{"formula": "tetragonal FeRu", "sg": "P4/nmm", "case": "-1.5% isotropic strain within the (001) plane", "xc": "PBEsol", "strain normal to the (001) plane [%]": 2.026}
{"formula": "Nb5Si3", "sg": "I4/mcm", "case": "+2% biaxial strain in the (001) plane", "xc": "PBEsol", "strain normal to the (001) plane [%]": -1.399}
{"formula": "tetragonal Cu10Hg2Sb4S13", "sg": "I-42m", "case": "-1% isotropic strain within the (001) plane", "xc": "PBEsol", "strain normal to the (001) plane [%]": 1.312}
{"formula": "tetragonal Mn3Co6Ga2Si", "sg": "I4/mmm", "case": "-1% isotropic strain within the (001) plane", "xc": "PBEsol", "strain normal to the (001) plane [%]": 1.311}
{"formula": "tetragonal Cs6CdZnBr10", "sg": "I-42m", "case": "+2% isotropic strain within the (001) plane", "xc": "PBE", "strain normal to the (001) plane [%]": -2.003}
{"formula": "tetragonal CuCo7", "sg": "P4/mmm", "case": "-1% isotropic strain within the (001) plane", "xc": "PBE", "strain normal to the (001) plane [%]": 1.237}
{"formula": "tetragonal HZO", "sg": "P-4m2", "case": "+0.8% isotropic strain within the (001) plane", "xc": "LDA", "strain normal to the (001) plane [%]": -0.335}
{"formula": "Pb2HfSnO6", "sg": "P4/m", "case": "-2.25% biaxial strain in the (001) plane", "xc": "PBEsol", "strain normal to the (001) plane [%]": 1.760}
{"formula": "tetragonal La2AuCoSb4", "sg": "P-4m2", "case": "+0.75% isotropic strain within the (001) plane", "xc": "LDA", "strain normal to the (001) plane [%]": -0.981}
{"formula": "orthorhombic LiC", "sg": "Immm", "case": "+4.5% isotropic strain within the (001) plane", "xc": "PBEsol", "remark": "doubtful", "strain normal to the (001) plane [%]": -1.457}
{"formula": "SiC", "sg": "I-4m2", "case": "-2% biaxial strain in the (001) plane", "xc": "PBEsol", "strain normal to the (001) plane [%]": 1.404}
{"formula": "tetragonal PrAlSn", "sg": "I41md", "case": "-3% isotropic strain within the (001) plane", "xc": "PBE", "strain normal to the (001) plane [%]": 2.291}
{"formula": "HfGeO4", "sg": "I41/a", "case": "-3% biaxial strain in the (001) plane", "xc": "PBEsol", "strain normal to the (001) plane [%]": 2.698}
{"formula": "CdZnC4N4S4", "sg": "I-4", "case": "-2.4% biaxial strain in the (001) plane", "xc": "PBEsol", "strain normal to the (001) plane [%]": 4.566}
{"formula": "tetragonal MgZn3O4", "sg": "I-42m", "case": "+3% isotropic strain within the (001) plane", "xc": "PBEsol", "strain normal to the (001) plane [%]": -4.937}
{"formula": "tetragonal ZrOS", "sg": "P4/nmm", "case": "-1% biaxial strain in the (001) plane", "xc": "PBE", "strain normal to the (001) plane [%]": 0.799}
{"formula": "GeSi2", "sg": "I-4m2", "case": "-1% biaxial strain in the (001) plane", "xc": "PBEsol", "strain normal to the (001) plane [%]": 0.788}
{"formula": "HfTiO4", "sg": "I-4m2", "case": "-0.75% biaxial strain in the (001) plane", "xc": "PBE", "strain normal to the (001) plane [%]": 1.014}
{"formula": "rutile-type zirconium dioxide", "sg": "P42/mnm", "case": "-2.25% isotropic strain within the (001) plane", "xc": "PBEsol", "strain normal to the (001) plane [%]": 1.592}
{"formula": "Al4P3As", "sg": "P-4m2", "case": "+1.5% biaxial strain in the (001) plane", "xc": "PBE", "strain normal to the (001) plane [%]": -1.482}
{"formula": "PbFCl-type bismuth oxide bromide", "case": "+2.4% isotropic strain within the (001) plane", "xc": "PBE+D3(BJ)", "strain normal to the (001) plane [%]": -4.073}
{"formula": "L10 NiZn", "sg": "P4/mmm", "case": "-1.6% biaxial strain in the (001) plane", "xc": "PBE", "strain normal to the (001) plane [%]": 2.437}
{"formula": "KLaSn2O6", "sg": "P4/mmm", "case": "+1.6% biaxial strain in the (001) plane", "xc": "r2SCAN", "strain normal to the (001) plane [%]": -0.922}
{"formula": "tetragonal SnGeO2", "sg": "P4/nmm", "case": "+1.5% isotropic strain within the (001) plane", "xc": "rev-vdW-DF2", "strain normal to the (001) plane [%]": -0.861}